DFT results

We ran PET-MAD-S 1.6 (machine-learned potential) on TaMo₃C₄ (Pm-3m, cubic) (remark: doubtful: the cell and its end members may not have kept one structure) and found that its energy of mixing from TaC and MoC in the Fm-3m structure is 0.410 meV/atom. When the (010) facet of Sr₂MgPt₂Sn₃ (Cm, monoclinic) (6.6 Å thick film) is calculated with r2SCAN meta-GGA, the work function is 3.6 eV. We ran HSE06 hybrid DFT on the (010) facet of TiAl₅ (Cmmm, orthorhombic) (12.5 Å thick film) and found that its density of states within about 0.2 eV of the Fermi level is 0.393 states/eV per atom. When HfTaSSe₃ (Pm, monoclinic) is calculated with rev-vdW-DF2, the formation energy is -1.1 eV per atom. When a neutral vacant magnesium site (site 5 of 5) in Mg₁₄AgIn (P4/mmm, tetragonal) (periodic cell with 32 atoms) is calculated with r2SCAN+SOC, the density of states within about 0.4 eV of the Fermi level is 0.410 states/eV per atom. When Mg2PbF6 (P-31m) is calculated with SevenNet-0+D3(BJ) (machine-learned potential), the bulk modulus is 57 GPa. When the (001) facet of Nb₂W₂Mo₃ (C2/m, monoclinic) (14.1 Å thick film) is calculated with SG4, the work function is 3.7 eV. We ran HSE06 hybrid DFT on the (110) facet of Ca₃Zn₂Ge₄ (C2/m, monoclinic) (11.7 Å thick film) and found that its work function is 3.3 eV. When Sb substituting for As in In2PAs (P4/mmm) (1 in 8) is calculated with DFT-LDA (remark: doubtful: it includes the strain energy of another functional's geometry), the substitution energy is 0.4 eV. We ran mBEEF on substitutional gold on the ruthenium site in YRuP (P-62m, hexagonal) (substituted fraction x = 1/9) (remark: doubtful: it includes the strain energy of another functional's geometry) and found that its substitution energy is 0.5 eV. When the (110) facet of RhAu₈ (I4/mmm, tetragonal) (12.1 Å thick film) is calculated with PET-OMat-S (machine-learned potential), the surface energy is 0.9 J/m². We ran HSE06 hybrid DFT on Hf₁₆Zr₄C₁₅N (Cm, monoclinic) and found that its density of states within about 0.4 eV of the Fermi level is 0.234 states/eV per atom. When substitutional germanium on the lead site (site 4 of 4) in Pb₄SnS₃Se₂ (Imm2, orthorhombic) (substituted fraction x = 1/12) is calculated with DFT (PBEsol), the substitution energy is 0.8 eV. We ran r2SCAN meta-GGA on V₄O₂HF₇ (P1, triclinic) and found that its bulk modulus is 83 GPa. We ran r2SCAN meta-GGA on the (100) surface of CdZn4O5 (I-4) (11.0 Å film) and found that its theoretical smallest direct gap is 1.067 eV. When MgAu₆Zn₅ (Immm, orthorhombic) is calculated with SevenNet-l3i5 (machine-learned potential) (remark: doubtful: it relaxed to a cell whose proportions differ from the given one's by over 8%; without LO-TO splitting), the highest zone-center phonon frequency is 225 cm⁻¹. We ran TASK on Rb₄MnBr₆ (R-3c, rhombohedral) and found that its largest spin moment on one atom is 4.635 μB. We ran DFT (PBEsol) on the (010) facet of Nb₈Fe (Fmmm, orthorhombic) (9.7 Å thick film) and found that its density of states within about 0.2 eV of the Fermi level is 1.036 states/eV per atom. We ran HSE06 hybrid DFT on a (11-20) film of Y4PdCu2Zn (about 7 Å thick ({110} on the underlying cubic axes)) and found that its work function is 3.3 eV. We ran DFT-LDA on the (101) facet of Ti₄Fe (I4/m, tetragonal) (11.0 Å thick film) and found that its work function is 3.2 eV. When the (001) surface of K2NiF4-type Ca2SiO4 (I4/mmm) (11.6 Å film) is calculated with DFT-LDA (remark: doubtful: it includes the strain energy of another functional's geometry), the surface energy is 1.0 J/m². When a slab cut parallel to the (11-20) plane of ZnAlPS (ca. 13 Å thick, in the ordered crystal's own setting, outermost P sites occupied by Sb) is calculated with HSE06 hybrid DFT, the ionization potential is 6.0 eV. When Mn₄LiCo₇Si₄ (Fd-3m, cubic) (dopants on mutually distant sites) is calculated with DFT (PBEsol), the density of states within about 0.4 eV of the Fermi level is 0.390 states/eV per atom, the spin polarisation near the Fermi level is 61.43 %, the net spin moment of the cell is 36 μB and the largest spin moment on one atom is 3.007 μB. We ran HSE06 hybrid DFT on the (001) facet of CaIrGa₄ (Pmma, orthorhombic) (20.7 Å thick film) and found that its theoretical band gap is 0.0 eV. We ran rVV10 on a two-dimensional (2D) nanosheet of TaMoS₃Te (P2/m, monoclinic) (number of layers: 3) and found that its density of states within about 0.2 eV of the Fermi level is 0.558 states/eV per atom. We ran DFT (PBEsol) on a neutral gallium-on-platinum antisite defect (site 3 of 5) in Pt₁₂GaSn₃ (P4/mmm, tetragonal) (periodic cell with 32 atoms) and found that its density of states within about 0.4 eV of the Fermi level is 0.370 states/eV per atom. We ran DFT-LDA on the (11-20) facet of Al₅As₃Sb₂ (R3m, rhombohedral) (8.3 Å thick film) and found that its ionization potential is 5.3 eV. We ran r2SCAN meta-GGA on the (001) surface of Ba2Mg2Ga (C2/c) (11.2 Å film) and found that its density of states within about 0.2 eV of the Fermi level is 0.737 states/eV per atom. We ran r2SCAN+rVV10 on the (001) facet of Ag₂Al (C2/c, monoclinic) (11.5 Å thick film) and found that its surface energy is 1.1 J/m². We ran r2SCAN+D3(BJ) on substitutional calcium on the niobium site in fergusonite yttrium niobate (substituted fraction x = 1/8) and found that its theoretical widest gap near the Fermi level is 2.966 eV and its theoretical gap between filled and empty levels is 0.000 eV. Experiment gives undoped YNbO4 (C2/c) an optical gap of 4.4 eV (luminescence excitation spectrum). We ran HSE06 hybrid DFT on the (100) surface of AgCd2AlO4 (I-42m) (12.6 Å film) and found that its surface energy is 1.2 J/m². When the (001) facet of Ti₃W (Cmcm, orthorhombic) (8.8 Å thick film) is calculated with r2SCAN+SOC, the density of states within about 0.2 eV of the Fermi level is 1.286 states/eV per atom.